{"compound": "W4TiC5", "space_group": "P-6m2", "method": "HSE", "density of states within about 0.2 eV of the Fermi level [states/eV per atom]": 0.207, "spin polarisation near the Fermi level [%]": 32.68, "largest spin moment on one atom [μB]": 0.380}
{"compound": "Ba2MgWO6", "space_group": "Fm-3m", "system": "on the lattice of Ba2CdWO6", "method": "mTASK", "calculated smallest direct gap [eV]": 3.929}